Calculated properties

At the PBEsol level, ordered MgTe₀.₅Se₀.₅ in P4̄m2, tetragonal shows a Voigt–Reuss–Hill shear modulus of 13.07 GPa, an E_Hill of 35.50 GPa, a Γ-point frequency of the computational cell's topmost phonon branch of 300.8 cm⁻¹, an alloy formation enthalpy from the F4̄3m parent compounds MgTe and MgSe of 17.82 meV atom⁻¹, a Poisson's ratio (Voigt–Reuss–Hill average) of 0.358 and a polycrystalline P-wave velocity of 4.061 km/s.